{"compound": "BiTeI (bismuth telluride iodide)", "space_group": "P3m1, no. 156", "system": "2D slab, 2 layers", "method": "HSE06@PBE", "theoretical E_gap [eV]": 1.69, "experimental value": "bulk BiTeI (P3m1): optical gap 0.45 eV (295 K, indirect edge, includes participating phonon energy, absorption edge)"}
{"compound": "S-phase Al₂CuMg", "system": "(001) face, 10.7 Å film", "method": "PBE+D3(BJ)", "theoretical E_gap [eV]": 0.00}
{"compound": "Bi2Sb2Se3TeS2", "space_group": "Pm", "method": "HSE06@PBE", "theoretical E_gap [eV]": 0.20}
{"compound": "MgNiTe4", "space_group": "P21/c", "method": "DFT (PBEsol)", "theoretical E_gap [eV]": 0.00}